transition-state theory on ωB97M-V//r2SCAN+rVV10 gives HfCl4 adsorbed on a full inhibitor layer of benzotriazole (bound by benzotriazole + OH* → C6H4N3* + H2O; 2.1 per nm²) on amorphous SiO2 surface bearing 4.1 OH groups per nm² (in-plane cell area 1.45 nm², pressure of the gas 10 Pa) (remark: not checked against measurements; one patch of a glass that a learned potential made; the slab has a lower form; with estimated vibrations) a log10 of the equilibrium fractional coverage by the intact molecule, ignoring reactions (250 °C) of -1.4.